DFT results

MgSn2Br6 (magnesium tin bromide) in No. 162
functional: LDA
Debye temperature ΘD from the average sound velocity: 170.1 K

InGa2Al2As5 (indium gallium aluminum arsenide) in No. 8
functional: PET-MAD-S 1.6 (machine-learned potential)
Debye temperature ΘD from the average sound velocity: 320.9 K

MnFe2Co in P3m1
functional: PBEsol
Debye temperature ΘD from the average sound velocity: 668.7 K

BaAlBTiO6 in No. 146
functional: PBE
Debye temperature ΘD from the average sound velocity: 342.5 K

Al6P3As2Sb in No. 5
functional: SevenNet-0 (machine-learned potential)
Debye temperature ΘD from the average sound velocity: 382.1 K

In2GaAlP4 (indium gallium aluminum phosphide) in No. 8
functional: GFN1-xTB (tight binding)
Debye temperature ΘD from the average sound velocity: 330.1 K

RbAg2I3 (rubidium silver iodide) in No. 63
functional: PET-OMAD-S (machine-learned potential)
Debye temperature ΘD from the average sound velocity: 108.8 K

titanium orthosilicate in No. 26
functional: PBEsol
Debye temperature ΘD from the average sound velocity: 404.4 K

ScAl2GaO6 (scandium aluminum gallium oxide) in No. 146
functional: SevenNet-0 (machine-learned potential)
Debye temperature ΘD from the average sound velocity: 714.2 K

Cd8SeS3Te4 in No. 156
functional: Stillinger-Weber (force field)
Debye temperature ΘD from the average sound velocity: 230.4 K

Hg3Sb2S2Cl8 in No. 12
functional: SevenNet-l3i5+D3(BJ) (machine-learned potential)
Debye temperature ΘD from the average sound velocity: 153.8 K

Cs2Pb2BrCl5 in No. 139
functional: MACE-MPA-0+D3(BJ) (machine-learned potential)
Debye temperature ΘD from the average sound velocity: 157.4 K

HfTaC2 (hafnium tantalum carbide) in No. 123
functional: PBEsol
Debye temperature ΘD from the average sound velocity: 584.4 K

GaAlPSb in No. 17
functional: PBEsol
Debye temperature ΘD from the average sound velocity: 337.7 K
hole eff. mass (directional harmonic avg.): 0.164 m_0

NaAgBi2O6 in R3
functional: PW91
Debye temperature ΘD from the average sound velocity: 236.0 K

MoW3O12 (molybdenum tungsten oxide) in No. 229
functional: r²SCAN
Debye temperature ΘD from the average sound velocity: 635.9 K

MgZnSnSiO6 in No. 146
functional: MACE-MPA-0 (machine-learned potential)
Debye temperature ΘD from the average sound velocity: 461.1 K

HfZrGeSiO8 in No. 82
functional: PBEsol
Debye temperature ΘD from the average sound velocity: 590.2 K

Al3GaP4 (aluminum gallium phosphide) in No. 6
functional: GFN1-xTB (tight binding)
Debye temperature ΘD from the average sound velocity: 442.0 K

Mg3Zn3Al4N8 (magnesium zinc aluminum nitride) in No. 5
functional: PET-OMAD-S+D3(BJ) (machine-learned potential)
Debye temperature ΘD from the average sound velocity: 610.8 K

AlBAs2 in No. 115
functional: PBE
Debye temperature ΘD from the average sound velocity: 475.2 K

CuAu-ordered Ga2AsP in No. 115
functional: PBEsol
Debye temperature ΘD from the average sound velocity: 378.1 K

Li2TaNbO6 (lithium tantalum niobium oxide) in No. 146
functional: PBE
Debye temperature ΘD from the average sound velocity: 506.1 K

Si3Ge in No. 115
functional: Tersoff (force field)
Debye temperature ΘD from the average sound velocity: 499.8 K